Simulation summary

Task: estimate the LDA result for Al2CuNi3 [P3m1, No. 156].
Answer: average volume per atom 11.4 Å³/atom

Task: estimate the RPA@r2SCAN result for GaNiMg [I4mm, No. 107] (remark: doubtful: it includes the strain energy of another functional's geometry).
Answer: formation enthalpy -0.27 eV per atom

Q: What does HSE06 give for Sn2In4Ag2Au3Cu [Amm2, No. 38]?
A: The calculated Eg is 0.00 eV.

Task: estimate the HSEsol result for Co4PdCu [P-6].
Answer: magnetic moment per atom 1.38 Bohr magnetons per atom

Task: estimate the r2SCAN result for Mo2VZrN4 [P2/m, No. 10] (P2/m-ordered, unlike-pair fraction 67%).
Answer: average volume per atom 10.2 Å³/atom

Task: estimate the PBEsol result for Ni4CoY2Si3 [P-4m2, No. 115] (under an applied pressure of 4 GPa).
Answer: near-Fermi-level density of states (DOS, window half-width ≈ 0.2 eV) 0.825 states/eV per atom, near-EF spin polarization -20.37 %, largest single-site spin moment (m_max) 1.430 Bohr magnetons, MCA energy (positive for easy-axis anisotropy) -0.040 meV per atom, Ku -0.455 MJ/m³ and orbital moment of the most magnetic element 0.098 Bohr magnetons

Task: estimate the PBEsol result for Sn2Si4C3Ge3 [Pmm2] (+1% biaxial strain in the (010) plane).
Answer: near-Fermi-level density of states (DOS, window half-width ≈ 0.4 eV) 0.068 states/eV per atom, strain energy 2.072 meV per atom and direction-averaged in-plane stress σip (positive for tension) 1.861 GPa

Task: estimate the SevenNet-0 (machine-learned potential) result for Al9Cu4Ni2 [P-3m1, No. 164].
Answer: formation enthalpy -0.35 eV per atom